- V2In (I4/mmm), -1.5% uniaxial strain along [001]: r²SCAN resistivity times mean free path, ρλ (in the basal plane) 8.799 10⁻¹⁶ Ω m², resistivity times mean free path, ρλ (along c) 47.64 10⁻¹⁶ Ω m², energy relative to the unstrained cell 1.918 meV/atom, uniaxial stress, positive in tension -2.575 GPa
- Al2ZnCuBa2 (P-6m2): LDA+SOC (remark: doubtful: it includes the strain energy of another functional's geometry) energy of formation -0.1 eV per atom